Simulation summary

According to r²SCAN+rVV10, a free-standing ZrO2 slab (parent phase: tetragonal P42/nmc, orientation: (101), cation layers: 5) (indices in the a, b, c = 3.6, 3.6, 5.2 Å setting, adsorbate-free) (remark: not checked against measurements) has an average bond length in cation layer 1 from the surface (averaged over both surfaces) of 2.160 Å, an average bond length in cation layer 2 from the surface (averaged over both surfaces) of 2.162 Å and an average bond length in cation layer 3 from the surface (averaged over both surfaces) of 2.164 Å.

According to LAK + Boltzmann transport with a constant relaxation time, Ca2Cu [Pnma] (r2SCAN structure, axes b < a < c) (remark: the same calculation in r2SCAN missed its lab check on Hall coefficients for a constant mean free path; without dispersion, so weakly bound layers or chains may lie too far apart) has an ordinary Hall effect (OHE) coefficient in a weak a-axis magnetic field at 295 K (negative for electrons) of -1.72 ×10⁻¹⁰ m³/C, an ordinary RH at 295 K (H ∥ b, low-field limit, negative if electron-like) of 0.491 ×10⁻¹⁰ m³/C, an initial slope dρ_H/dB of the ordinary Hall resistivity at 295 K for B ∥ c (negative if electron-like) of -0.458 ×10⁻¹⁰ m³/C and a directional mean of the ordinary Hall coefficient for ωcτ ≪ 1 at 295 K (RH < 0 for electrons) of -0.562 ×10⁻¹⁰ m³/C.

At the r²SCAN level, a Zn atom (bonded to 4 O; 3.60 Å from the defect) at an O vacancy (charge +2; the missing O was bonded to 1 In and 2 Ga; nearest metals Ga at 1.9 Å, Ga at 2.0 Å, In at 2.4 Å, Ga at 3.3 Å and Ga at 3.5 Å) in InGaZnO4 in a low-density amorphous state at 4.75 g/cm³ (remark: such values missed their lab check; a learned potential made the glass; the sign means little, as η is near 1) shows a zinc-67 quadrupolar coupling C_Q of -26.2 MHz and an EFG asymmetry parameter η of 0.95.

At the r²SCAN level, Si in an interstitial position in monoclinic HfO2 (in the lowest-lying minimum on its diffusion path) (remark: not checked against measurements) shows a lowest eigenvalue of the elastic dipole tensor in charge state +4, with the Fermi level at the VBM (positive for lattice expansion) of 0.2 eV, an intermediate principal value of the elastic dipole tensor (positive = expansive) for charge state +4, Fermi level at the VBM of 10.6 eV and a maximum principal elastic dipole, charge +4, EF − E_VBM = 0 (positive for expansion) of 23.5 eV.

According to HSE06+D3(BJ)//r²SCAN+rVV10, 4-atom Al nanocluster on adsorbate-free beta-Si3N4(0001) (lowest-lying isomer found, unreacted with the support) (remark: the same calculation in r2SCAN+rVV10 missed its lab check; the surface is metastable, as it has a lower form) has a per-atom atomization energy of the supported cluster, to free atoms and the bare surface of 4.54 eV and an energy cost of dividing into two surface-bound clusters with 2 and 2 atoms of 0.42 eV.

At the PBEsol ΔSCF on r²SCAN+rVV10 geometries level, a surface Mo atom (bonded to 10 Mo, and to C of the adsorbate; level with the adsorbate-free surface's top heavy atom) beside intact adsorbed HCOOH on bare Mo(110) surface (surface coverage 0.89 nm⁻²) shows a Mo 3d5/2 core-level binding energy relative to EF (calibrated against one experimental peak) of 227.58 eV and a Mo 3d5/2 BE shift from the substrate signal of -0.32 eV.

At the ωB97M-V/C-PCM//B3LYP-D4 with no outer waters level, the reaction of [SnF4(OH)2]²⁻ with HF in water to give [SnF5(OH)]²⁻ and H2O (remark: not checked against measurements, and ωB97M-V/SMD's mean absolute error on binding constants is 8.1 log units) shows a log K at 25 °C of 9.4.

According to rev-vdW-DF2, an ordered monolayer of the thiol C8H18S (R-SH → RS* + ½ H2, R = octyl) on clean ruthenium (0001) surface (4.54 molecules/nm², 2 per cell) (remark: this kind of calculation missed its lab check; such changes were mostly too negative) has a ΔΦ of -1.64 eV.